1. rhombohedral perovskite lanthanum aluminum oxide, vacancy on the oxygen sublattice, lowest-energy structure taken separately for each charge: HSE06 (remark: rough, as the host's stress is far from linear; it may have changed its form; not checked against measurements) change in defect formation energy at -2% biaxial strain in the (001) plane for charge state 0 -58 meV